First-principles data

When a neutral Cu_{i} center in rhombohedral Na3HgF6 in R3 (30-atom cell, μ_i = μ_i(pure element)) is calculated with PBEsol, the formation energy is -3.86 eV.

We ran PET-OMat-S (machine-learned potential) on a neutral Nb_{Pd} center (site 3 of 4) in tetragonal YNb2Pd9 in P4/mmm (24-atom cell, μ_i = μ_i(pure element)) and found that its formation energy is 0.24 eV.

When a Ru_{Cu} center in chalcopyrite CuAlSe2 (1/8 substitution) is calculated with AM05, the net spin moment of the cell is 3 μB and the largest spin moment on one atom is 2.017 μB.

When Mg2PtGaO6 in R3 is calculated with optB88-vdW, the density of states within about 0.4 eV of the Fermi level is 0.446 states/eV per atom.

We ran HSE06 on O substituting for F in SrPdF6 in R-3 (1 in 24) (remark: doubtful: it includes the strain energy of another functional's geometry) and found that its substitution energy is 3.09 eV.

We ran r²SCAN on a neutral Pt vacancy (site 2 of 2) in TiSnPt2S8 in P3m1 (36-atom cell, from the pure elements) (remark: doubtful: it includes the strain energy of another functional's geometry) and found that its formation energy is 5.10 eV.

When Sn substituting for Si (5-fold site) in Sr2Pt4NiSi3 in P-4m2 (1 in 12) is calculated with HSE06, the density of states within about 0.4 eV of the Fermi level is 0.426 states/eV per atom.

We ran PBEsol+DMFT on a neutral v_{Ir} center (site 1 of 4) in tetragonal V2FeIr9 in P4/mmm (supercell size: 48 atoms) (remark: not the ground state) and found that its largest lasting moment of a d shell in the paramagnet is 2.122 μB and its largest instantaneous moment of a d shell is 2.559 μB.

We ran r2SCAN+SOC on a Bi_{Ge} center in tetragonal Ti2PtNiGe2 in P-4m2 (1/8 substitution) (remark: doubtful: it includes the strain energy of another functional's geometry) and found that its substitution energy is 1.93 eV.

We ran r²SCAN on Co6PdPt3Ni6 in Fmm2 and found that its mean distance from Pd to its 12 nearest neighbours is 2.571 Å.

When a two-dimensional crystal of monoclinic TiSn4S5Se5 in Cm (thickness 1 layer) is calculated with rVV10, the cleavage energy is 0.36 J/m2.

We ran N12-SX on triclinic US2O9 in P-1 and found that its computed widest gap near the Fermi level is 5.342 eV and its computed gap between filled and empty levels is 5.342 eV.

When a (110) slab of tetragonal Pb3SnSe4 in P4/mmm (9.1 Å thick) is calculated with r²SCAN, the ionization energy is 4.32 eV.

When a (010) slab of orthorhombic Mg2Y3Au3Zn in Amm2 (13.0 Å thick) is calculated with r²SCAN, the mean distance to the nearest neighbour is 2.819 Å, the distance between the film's outermost nuclei is 11.40 Å and the shortest distance between two atoms is 2.727 Å.

When a film with its surfaces parallel to the (001) planes of SrNi2In2 (around 10 Å in thickness, indices relative to the ordered structure's axes, outermost In exchanged for Tl) is calculated with r²SCAN, the work function is 4.02 eV.

When Ti4In9Hg in Pm (middle pair) is calculated with PBEsol (remark: doubtful: the average over energy may be far from the value at the Fermi level itself, and can even change the other way), the density of states within about 0.4 eV of the Fermi level is 0.714 states/eV per atom.

When a N_{O} center in monoclinic SrLa2AlO in P2/m (1/6 substitution) is calculated with PBEsol, the density of states within about 0.4 eV of the Fermi level is 0.563 states/eV per atom.

We ran r2SCAN+SOC on a Bi_{Ge} center in chalcopyrite ZnGeP2 in I-42d (1/16 substitution) and found that its computed widest gap near the Fermi level is 0.592 eV and its computed gap between filled and empty levels is 0.000 eV. Experiment gives undoped ZnGeP2 (chalcopyrite, I-42d) a band gap of 2.2 eV (298 K).

When the (100) surface of HfZrSn in P4/nmm (4.1 Å film) is calculated with N12, the density of states within about 0.2 eV of the Fermi level is 1.402 states/eV per atom.

When a two-dimensional crystal of HfTiSSe3 is calculated with r²SCAN, the electron affinity is 5.45 eV.

We ran revTPSS on Pt6PbAl in P4/mmm and found that its volume is 15.7 Å³/atom.

When tetragonal VMoRu in P4/nmm is calculated with r²SCAN, the volume is 14.2 Å³/atom.

We ran optB88-vdW on the (001) surface of Sr3Au2Sn2 in C2/m (7.6 Å film) and found that its work function is 3.25 eV.

We ran MS-PBEl on monoclinic Ti3Ir2CoInGaAl in Pm and found that its net magnetic moment is 0.04 μB/atom.